First-principles data

Calculations on LaBiAl$_{2}$O$_{6}$ (space group P4$_{2}$/mcm, tetragonal) with DFT (LDA) yield an electron effective mass of 0.43 m_e.
Calculations on PtCuAsS$_{2}$ (space group Cmc2$_{1}$, orthorhombic) (-1.2% uniaxial strain along [010]) with DFT-r2SCAN yield a longest distance from As to its first shell of neighbours of 2.460 Å and a mean transverse strain of 0.362 %.